DFT results

* monoclinic RbNa3Zn2Sn2 (Pm, #6): r2SCAN NN Zn–Sn separation 2.58 Å, NN Na–Sn separation 3.29 Å, nearest-neighbour Na–Na distance 3.44 Å, NN Rb–Zn separation 3.53 Å
* K4CeY3Se8 (R-3m): r2SCAN+rVV10 NN Y–Se separation 2.89 Å, NN Ce–Se separation 2.96 Å, NN K–Se separation 3.23 Å